{"formula": "Zn7S2Se2Te3", "sg": "No. 160", "xc": "r2SCAN meta-GGA", "ρ_calc [g/cc]": 5.198, "mean NN distance [Å]": 2.451, "lattice parameter along the a axis [Å]": 4.095, "unit cell dimension c [Å]": 70.11, "mean distance d_avg of the 4 nearest atoms from the Zn site [Å]": 2.510}
{"formula": "YGa2AlAs4", "sg": "No. 121", "xc": "r2SCAN meta-GGA", "ρ_calc [g/cc]": 4.520, "mean NN distance [Å]": 2.509, "lattice parameter along the a axis [Å]": 5.896, "unit cell dimension c [Å]": 11.73, "mean distance d_avg of the 4 nearest atoms from the Y site [Å]": 2.755}
{"formula": "Ga5Al3N8", "sg": "R3m", "xc": "r2SCAN meta-GGA", "ρ_calc [g/cc]": 5.101, "mean NN distance [Å]": 1.917, "lattice parameter along the a axis [Å]": 3.147, "unit cell dimension c [Å]": 61.69, "mean distance d_avg of the 4 nearest atoms from the N site [Å]": 1.927}
{"formula": "PbBeSnTe3", "sg": "No. 44", "xc": "GGA-PBEsol", "ρ_calc [g/cc]": 7.189, "mean NN distance [Å]": 2.841, "lattice parameter along the a axis [Å]": 4.067, "lattice constant b [Å]": 6.182, "unit cell dimension c [Å]": 13.19, "mean distance d_avg of the 6 nearest atoms from the Be site [Å]": 2.808}
{"formula": "TiW", "sg": "No. 129", "xc": "r2SCAN meta-GGA", "ρ_calc [g/cc]": 11.75, "mean NN distance [Å]": 2.728, "lattice parameter along the a axis [Å]": 3.170, "unit cell dimension c [Å]": 6.516, "mean distance d_avg of the 14 nearest atoms from the Ti site [Å]": 2.981}
{"formula": "AgGaZn5", "sg": "No. 123", "xc": "r2SCAN meta-GGA", "ρ_calc [g/cc]": 7.405, "mean NN distance [Å]": 2.674, "lattice parameter along the a axis [Å]": 3.880, "unit cell dimension c [Å]": 7.513, "first-shell ⟨d⟩ at the Zn site [Å]": 2.734}
{"formula": "Ta2AuMg", "sg": "No. 123", "xc": "r2SCAN meta-GGA", "ρ_calc [g/cc]": 13.45, "mean NN distance [Å]": 2.878, "lattice parameter along the a axis [Å]": 2.878, "unit cell dimension c [Å]": 8.697, "mean distance d_avg of the 12 nearest atoms from the Mg site [Å]": 2.983}
{"formula": "K2AlTlI6", "sg": "No. 146", "xc": "r2SCAN meta-GGA", "ρ_calc [g/cc]": 4.123, "mean NN distance [Å]": 2.997, "lattice parameter along the a axis [Å]": 8.470, "unit cell dimension c [Å]": 20.83, "mean distance d_avg of the 6 nearest atoms from the Al site [Å]": 2.790}